Mo₅W in Cmmm
functional: DFT-r2SCAN
ωp: 7.80 eV
r.m.s. Fermi speed: 8.36 ×10⁵ m/s
resistivity–mean free path product (ρλ): 7.14 ×10⁻¹⁶ Ω m²
lowest plasma frequency ωp: 7.61 eV
max. plasma freq.: 7.94 eV
product of resistivity and electron mean free path along the most favourable axis: 6.82 ×10⁻¹⁶ Ω m²